Computed values

## zinc-blende SZn in No. 216, oxygen interstitial (O_i)
DD-RSH-CAM results
distance from the O atom to its nearest neighbour, S (charge +1): 1.53 Å
distance from the O atom to its nearest neighbour, S (charge 0): 1.57 Å
distance from the O atom to its nearest neighbour, Zn (charge -2): 1.96 Å